Task: estimate the r²SCAN+rVV10 result for polar orthorhombic (Pca21) HfO2 with Ba on 3.12% of the cation sites and compensating vacancies on 1.56% of the O sites ((001) film at 0% biaxial strain, one quasi-random Hf31BaO63 cell) (remark: not checked against measurements).
Answer: mean strain-clamped static permittivity, electronic plus ionic 21.2, static dielectric constant perpendicular to the film plane at constant strain 22.2, average high-frequency dielectric constant ε_∞ 4.71, clamped static relative permittivity along a (long axis) 19.2, static dielectric constant along b at fixed strain 22.3 and ε_cc(0) at fixed strain, c being the polar axis 22.2

Q: What does DFT-LDA give for tetragonal (P42/nmc) ZrO2 with Y on 12.5% of the cation sites and compensating vacancies on 3.12% of the O sites, with the dopants filling adjacent cation planes in turn, normal to the polar phase's a axis (no applied stress or strain, modeled with a Zr₂₈Y₄O₆₂ cell) (remark: the same calculation in r2SCAN+rVV10 missed its lab check)?
A: The mean strain-clamped static permittivity, electronic plus ionic is 30.6, the minimum principal static dielectric constant (clamped, constant strain) is 28.8, the second-largest principal static permittivity at constant strain is 30.8 and the largest principal static relative permittivity ε^S is 32.2.

Task: estimate the r²SCAN+rVV10 with PBEsol's Born charges and ε∞ result for SrHfO₃ in the perovskite structure with 1 H_i and 1 Hf-site Sc per 8 f.u. (lowest-energy configuration found, zero stress, space group P1, pseudocubic axes a ≤ b ≤ c, single-domain response at 0 K and constant strain) (remark: this method missed its lab check).
Answer: ⟨ε_s⟩ 26.2, ε_a(0) 24.5, b-axis static dielectric constant 25.8 and static permittivity ε_c 28.2

Q: What does HSE06 hybrid DFT give for ZrO₂:Mg (9.38 cat%) in the monoclinic P21/c phase with compensating V_O on 4.69% of sites (stress-free, Zr₂₉Mg₃O₆₁ SQS supercell, one configuration)?
A: The mean strain-clamped static permittivity, electronic plus ionic is 18.1, the minimum principal static dielectric constant (clamped, constant strain) is 16.1, the second-largest principal static permittivity at constant strain is 18.4 and the largest principal static relative permittivity ε^S is 19.9.

Task: estimate the r2SCAN meta-GGA result for polar orthorhombic Hf₀.₅Zr₀.₅O₂ whose cation sites are 12.5% La and 6.25% Ge, with 3.12% of the O sites vacant to compensate (stress-free, Hf₁₃Zr₁₃La₄Ge₂O₆₂ SQS supercell, one configuration).
Answer: mean strain-clamped static permittivity, electronic plus ionic 25.5, clamped static relative permittivity along a (long axis) 23.1, static dielectric constant along b at fixed strain 26.8 and ε_cc(0) at fixed strain, c being the polar axis 26.6

Task: estimate the DFT (PBEsol) result for HfO₂ doped with 12.5% Ta (cation-site basis) in the polar orthorhombic Pca2_1 phase, with 3.12% cation vacancies (cation-site basis) as charge compensation (stress-free, Hf₂₇Ta₄O₆₄ SQS supercell, one configuration).
Answer: mean strain-clamped static permittivity, electronic plus ionic 24.3, clamped static relative permittivity along a (long axis) 21.3, static dielectric constant along b at fixed strain 27.0 and ε_cc(0) at fixed strain, c being the polar axis 24.5

Task: estimate the DFT-LDA result for P42/nmc-phase ZrO₂ whose cation sites are 3.12% Y and whose anion sites are 1.56% F (stress-free, Zr₃₁YO₆₃F SQS supercell, one configuration) (remark: the same calculation in r2SCAN+rVV10 missed its lab check).
Answer: mean strain-clamped static permittivity, electronic plus ionic 39.6, minimum principal static dielectric constant (clamped, constant strain) 20.4, second-largest principal static permittivity at constant strain 48.2 and largest principal static relative permittivity ε^S 50.2

Task: estimate the DFT-LDA result for yttrium-doped tetragonal Hf₀.₅Zr₀.₅O₂ (space group P42/nmc) with Y on 6.25% of its cation sites and compensating vacancies on 1.56% of its O sites (stress-free, Hf₁₅Zr₁₅Y₂O₆₃ SQS supercell, one configuration) (remark: the same calculation in r2SCAN+rVV10 missed its lab check).
Answer: mean strain-clamped static permittivity, electronic plus ionic 38.3, minimum principal static dielectric constant (clamped, constant strain) 23.0, second-largest principal static permittivity at constant strain 42.8 and largest principal static relative permittivity ε^S 49.3

Q: What does HSE06 hybrid DFT give for orthorhombic Pca2₁ ZrO₂ with Si on 12.5% of cation sites, the dopants ordered in consecutive neighbouring cation planes perpendicular to the polar phase's a axis (no applied stress or strain, modeled with a Zr₂₈Si₄O₆₄ cell)?
A: The mean strain-clamped static permittivity, electronic plus ionic is 26.8, the clamped static relative permittivity along a (long axis) is 20.0, the static dielectric constant along b at fixed strain is 27.4 and the ε_cc(0) at fixed strain, c being the polar axis is 33.1.

Task: estimate the DFT-LDA result for tetragonal (P42/nmc) Hf0.5Zr0.5O2 with uncompensated vacancies on 1.56% of the O sites (clamped to the polar phase's (001) plane at 0% biaxial strain, in its own lowest orientation, one quasi-random Hf16Zr16O63 cell) (remark: the same calculation in r2SCAN+rVV10 missed its lab check).
Answer: mean strain-clamped static permittivity, electronic plus ionic 56.1, clamped static out-of-plane κ for a fourfold axis lying in the film plane 74.8, minimum principal static dielectric constant (clamped, constant strain) 18.8, second-largest principal static permittivity at constant strain 70.1 and largest principal static relative permittivity ε^S 79.3

Task: estimate the r2SCAN meta-GGA result for tetragonal (P42/nmc) Hf0.5Zr0.5O2 with Ge on 6.25% of the cation sites (clamped to the polar phase's (001) plane at -2% biaxial strain, in its own lowest orientation, one quasi-random Hf15Zr15Ge2O64 cell) (remark: the same calculation in r2SCAN+rVV10 missed its lab check).
Answer: mean strain-clamped static permittivity, electronic plus ionic 48.1, clamped static out-of-plane κ for a fourfold axis lying in the film plane 66.9, minimum principal static dielectric constant (clamped, constant strain) 18.4, second-largest principal static permittivity at constant strain 58.3 and largest principal static relative permittivity ε^S 67.4

Task: estimate the r²SCAN+rVV10 result for polar orthorhombic (Pca21) ZrO2 with Er on 18.8% of the cation sites and compensating vacancies on 4.69% of the O sites (stress-free, one quasi-random Zr26Er6O61 cell) (remark: the polar phase is strongly distorted; a more distorted form of the stress-free polar phase is lower; linear only in small fields).
Answer: mean strain-clamped static permittivity, electronic plus ionic 29.8, clamped static relative permittivity along a (long axis) 22.5, static dielectric constant along b at fixed strain 26.5 and ε_cc(0) at fixed strain, c being the polar axis 40.3

Q: What does DFT-LDA give for the anatase modification of TiO₂ (film with +1% biaxial strain in the (101) plane, C2/m symmetry, ideal anatase crystal frame, single-domain state at constant strain and 0 K) (remark: the same calculation in r2SCAN+rVV10 missed its lab check)?
A: The ⟨ε_s⟩ is 47.5, the static ε_r perpendicular to the film surface is 45.4, the ε_a(0) is 49.7, the b-axis static dielectric constant is 64.8 and the static permittivity ε_c is 28.0.

Task: estimate the r2SCAN meta-GGA result for lanthanum–gallium co-doped tetragonal Hf₀.₅Zr₀.₅O₂ (P42/nmc), on 6.25% and 6.25% of cation sites respectively, with 3.12% of O sites vacant as compensation (stress-free, Hf₁₄Zr₁₄La₂Ga₂O₆₂ SQS supercell, one configuration) (remark: the same calculation in r2SCAN+rVV10 missed its lab check; the tetragonal cell is distorted, and is tetragonal only on average; the cell is held, and may deform if free).
Answer: mean strain-clamped static permittivity, electronic plus ionic 33.2, minimum principal static dielectric constant (clamped, constant strain) 25.5, second-largest principal static permittivity at constant strain 32.4 and largest principal static relative permittivity ε^S 41.7

Task: estimate the DFT (PBEsol) result for Mg-substituted polar orthorhombic ZrO₂ with Mg on 3.12% of cation sites and 1.56% of the O sites vacant to compensate it ((001) layer biaxially strained by +1%, one Zr₃₁MgO₆₃ quasirandom cell, no configurational averaging) (remark: not checked against measurements).
Answer: mean strain-clamped static permittivity, electronic plus ionic 27.3, static dielectric constant perpendicular to the film plane at constant strain 28.9, average high-frequency dielectric constant ε_∞ 5.42, clamped static relative permittivity along a (long axis) 23.0, static dielectric constant along b at fixed strain 30.0 and ε_cc(0) at fixed strain, c being the polar axis 28.9

Task: estimate the r²SCAN+rVV10 result for polar orthorhombic (Pca21) ZrO2 with Si on 3.12% of the cation sites and uncompensated vacancies on 1.56% of the O sites (stress-free, one quasi-random Zr31SiO63 cell) (remark: not checked against measurements).
Answer: mean strain-clamped static permittivity, electronic plus ionic 25.8, average high-frequency dielectric constant ε_∞ 5.27, clamped static relative permittivity along a (long axis) 21.7, static dielectric constant along b at fixed strain 28.5 and ε_cc(0) at fixed strain, c being the polar axis 27.3

Task: estimate the DFT (PBEsol) result for Hf₀.₅Zr₀.₅O₂, tetragonal, S.G. P42/nmc, 6.25% of cation sites occupied by Ce (-1% biaxial strain relative to the polar phase's (111) plane, lowest-energy orientation for this phase, one Hf₁₅Zr₁₅Ce₂O₆₄ SQS cell) (remark: the same calculation in r2SCAN+rVV10 missed its lab check; functionals disagree widely).
Answer: mean strain-clamped static permittivity, electronic plus ionic 75.4, static ε_zz at fixed strain, z along the film normal and the fourfold axis at about 55° to z 112.1, minimum principal static dielectric constant (clamped, constant strain) 20.5, second-largest principal static permittivity at constant strain 53.0 and largest principal static relative permittivity ε^S 152.6

Q: What does DFT (PBEsol) give for Ca-substituted polar orthorhombic HfO₂ with Ca on 3.12% of cation sites and 1.56% of the O sites vacant to compensate it ((111) layer biaxially strained by 0%, one Hf₃₁CaO₆₃ quasirandom cell, no configurational averaging) (remark: not checked against measurements)?
A: The mean strain-clamped static permittivity, electronic plus ionic is 22.2, the static dielectric constant perpendicular to the film plane at constant strain is 22.6, the average high-frequency dielectric constant ε_∞ is 5.07, the clamped static relative permittivity along a (long axis) is 19.9, the static dielectric constant along b at fixed strain is 24.0 and the ε_cc(0) at fixed strain, c being the polar axis is 22.7.

Q: What does r²SCAN+rVV10 give for polar orthorhombic (Pca21) ZrO2 ((101) film at -1% biaxial strain) (remark: not checked against measurements)?
A: The mean strain-clamped static permittivity, electronic plus ionic is 24.3, the static dielectric constant perpendicular to the film plane at constant strain is 24.3, the average high-frequency dielectric constant ε_∞ is 5.07, the clamped static relative permittivity along a (long axis) is 21.1, the static dielectric constant along b at fixed strain is 25.4 and the ε_cc(0) at fixed strain, c being the polar axis is 26.4.

Q: What does r²SCAN+rVV10 give for Ba-substituted polar orthorhombic Hf₀.₅Zr₀.₅O₂ with Ba on 3.12% of cation sites and 1.56% of the O sites vacant to compensate it ((111) layer biaxially strained by -2%, one Zr₁₆Hf₁₅BaO₆₃ quasirandom cell, no configurational averaging) (remark: not checked against measurements)?
A: The mean strain-clamped static permittivity, electronic plus ionic is 22.3, the static dielectric constant perpendicular to the film plane at constant strain is 23.6, the average high-frequency dielectric constant ε_∞ is 4.89, the clamped static relative permittivity along a (long axis) is 19.5, the static dielectric constant along b at fixed strain is 22.6 and the ε_cc(0) at fixed strain, c being the polar axis is 24.7.

Task: estimate the r²SCAN+rVV10 result for HfO₂:Mg (3.12 cat%) in the monoclinic P21/c phase with compensating V_O on 1.56% of sites (-3% biaxial strain relative to the polar phase's (111) plane, lowest-energy orientation for this phase, one Hf₃₁MgO₆₃ SQS cell) (remark: not checked against measurements; the monoclinic phase is strongly distorted).
Answer: mean strain-clamped static permittivity, electronic plus ionic 19.7, static relative permittivity perpendicular to the film, strain fixed, long axis ~55° and twofold axis ~55° from the normal, normal in its acute angle 19.3, average high-frequency dielectric constant ε_∞ 4.52, minimum principal static dielectric constant (clamped, constant strain) 15.1, second-largest principal static permittivity at constant strain 19.0 and largest principal static relative permittivity ε^S 25.1

Q: What does DFT-LDA give for Sr-substituted polar orthorhombic HfO₂ with Sr on 3.12% of cation sites and 1.56% of the O sites vacant to compensate it ((111) layer biaxially strained by +2%, one Hf₃₁SrO₆₃ quasirandom cell, no configurational averaging) (remark: not checked against measurements)?
A: The mean strain-clamped static permittivity, electronic plus ionic is 23.2, the static dielectric constant perpendicular to the film plane at constant strain is 22.1, the average high-frequency dielectric constant ε_∞ is 5.09, the clamped static relative permittivity along a (long axis) is 20.6, the static dielectric constant along b at fixed strain is 25.1 and the ε_cc(0) at fixed strain, c being the polar axis is 24.1.

Task: estimate the r²SCAN+rVV10 result for monoclinic (P21/c) Hf0.5Zr0.5O2 with Gd on 6.25% of the cation sites and compensating vacancies on 1.56% of the O sites (clamped to the polar phase's (001) plane at +2% biaxial strain, in its own lowest orientation, one quasi-random Hf15Zr15Gd2O63 cell) (remark: not checked against measurements).
Answer: mean strain-clamped static permittivity, electronic plus ionic 18.2, out-of-plane static dielectric constant at constant strain, long and twofold axes lying in the film plane 20.4, average high-frequency dielectric constant ε_∞ 4.64, minimum principal static dielectric constant (clamped, constant strain) 15.7, second-largest principal static permittivity at constant strain 18.5 and largest principal static relative permittivity ε^S 20.5

Q: What does r2SCAN meta-GGA give for Hf₀.₅Zr₀.₅O₂:Ca (3.12 cat%) in the monoclinic P21/c phase with compensating V_O on 1.56% of sites (-1% biaxial strain relative to the polar phase's (001) plane, lowest-energy orientation for this phase, one Zr₁₆Hf₁₅CaO₆₃ SQS cell) (remark: not checked against measurements)?
A: The mean strain-clamped static permittivity, electronic plus ionic is 18.2, the static ε_zz at fixed strain, z along the film normal, the long axis along z and the twofold axis normal to z is 15.6, the average high-frequency dielectric constant ε_∞ is 4.67, the minimum principal static dielectric constant (clamped, constant strain) is 15.2, the second-largest principal static permittivity at constant strain is 19.5 and the largest principal static relative permittivity ε^S is 19.9.